Simulation summary

| Compound | System | Functional | Remark | Reaction energy (from the separated reactants to the adsorbed products) [eV] |
|---|---|---|---|---|
| (0001) facet of wurtzite-type ZnO bearing 5.6 bridging hydroxyl (OH) groups per square nanometer | reaction HfCl4 → HfCl3* + Cl* at a full inhibitor layer of butanethiol (bound by BuSH + OH* → C4H9S* + H2O; 5.5 per nm²), less one molecule per cell,, in-plane cell area 1.44 nm² | r2SCAN+rVV10 | not checked against measurements; in the adsorbed product the ligand only bridges to the surface; other bonds change too; the polar slab has an unscreened field | -1.41 |